crystal & symmetry & system & method & remark & formation energy [eV] \\
\hline
CoNi$_{2}$Ga$_{6}$ & P$\bar{3}$m1, #164 & neutral helium interstitial, 36-atom supercell, referenced to the pure elements & PBEsol & doubtful: the cell's symmetry or starting geometry may have kept it from a lower structure & 3.29 \\
KAgZrF$_{6}$ & P312, #149 & neutral silver self-interstitial, 27-atom supercell, referenced to the pure elements & PBEsol & - & 2.31 \\